Calculations on Na2ZnSn4Ge(010) (space group Cc) with r²SCAN yield a γ_surf of 0.66 J m-2.